Calculated properties

tetragonal Mg$_{8}$Cu$_{2}$AlZn (P422), uniaxially strained by +1% along [001], zero transverse strain by PBEsol (remark: without LO-TO splitting) -> highest Γ-point phonon frequency 299 cm⁻¹